Calculated properties

[PBEsol on HSE06 geometries] wurtzite AlN in P63mc, Ge on Al's site next to Hf on Al's site, charge +1, spin 1/2, about C1 symmetry, nucleus: Al with 4 N at 1.87 to 1.90 Å, 3.15 Å from the atom with the most spin (remark: this charge is never the stable one; the isotropic part lacks core polarization): a_iso(²⁷Al) = 22.4 MHz, ²⁷Al dipolar hyperfine coupling b (A∥ = a_iso + 2b) = 1.41 MHz